Crystal; Symmetry; Case; Theory; Remark; Result
Hf6MnAs2; No. 157; neutral v(Hf) defect (14-fold site), simulation box of 27 atoms; PBEsol+DMFT; -; "maximum dynamically screened moment of a d shell in the paramagnetic state 0.522 μB; maximum equal-time d-shell moment 2.071 μB"
Nb2TiSe6; No. 12; -; rVV10; without LO-TO splitting; highest optical phonon frequency at Γ 285 1/cm
BaAu3Tl3; No. 59; -; DFT-r2SCAN; -; "crystallographic density Dx 12.01 g/cm3; average nearest-neighbor distance 2.975 Å; c-axis length 9.459 Å; mean interatomic distance between thallium and its 7 nearest neighbouring atoms 3.094 Å"
HfVGa; -; (100) film, about 9 Å thick (on the ordered crystal's own axes); DFT-r2SCAN; -; N(E) within ~0.2 eV of EF 0.956 states/eV per atom
Ru4CuAl5; P4/m; (101) surface, 11.0 Å film; DFT-HSE06; -; N(E) within ~0.2 eV of EF 0.267 states/eV per atom
L-Mg2NF; -; (001) surface plane, 10.0 Å thick layer; DFT-HSE06; -; "freestanding-film absorptance A(589 nm) 0.000 %; freestanding-film absorptance A(193 nm) 6.243 %"
Mg3Rh3Bi; No. 166; As(Bi) defect, substituted fraction x = 1/4; PET-MAD-S 1.6 (machine-learned potential); -; substitution energy -0.71 eV
In2GaP2As; No. 119; (100) surface plane, 8.2 Å thick layer; PBEsol+D3(BJ); -; electron affinity χ 4.02 eV
HgZn2S3; No. 36; (010) surface plane, 10.2 Å thick layer; r2SCAN+D4; -; calculated E_gap 1.46 eV
Sr2CaAg6; -; film with its surfaces parallel to the (10-10) planes, ~7 Å thick ({11-20} of the parent hexagonal lattice), outermost Ag replaced by Cu; DFT-r2SCAN; doubtful: the k-mesh, or the interpolation on it, may be too coarse; electron work function 3.14 eV
B19 TiPt; -; (110) surface plane, 4.7 Å thick layer; DFT-HSE06; -; electron work function 4.58 eV
MoWPt6Cu4; No. 139; -; optPBE-vdW; -; cell volume per atom 14.6 Å^3/atom